| Formula | Symmetry | Theory | Static index of refraction (electronic only) | ion-clamped dielectric constant | RI at 589 nm | Long-wavelength birefringence | Birefringence (λ = 589 nm) | Vd |
|---|---|---|---|---|---|---|---|---|
| GdCu(SeO3)2Cl | P-1, No. 2 | r2SCAN shifted to the HSE06 gap | 1.87 | 3.51 | 1.91 | 0.141 | 0.160 | 33 |
| Na2ZnGe2S6 | Cc, No. 9 | r2SCAN shifted to the HSE06 gap | 2.15 | 4.61 | 2.23 | 0.036 | 0.042 | 18 |